First-principles data

With GGA-PBEsol, we obtain for RuCoB2 in P2_1/m an average of the 7 shortest interatomic distances from the Ru site of 2.212 Å. With GGA-PBE, we obtain for RuCoNi2B4 in Pm an average of the 7 shortest interatomic distances from the Ru site of 2.203 Å.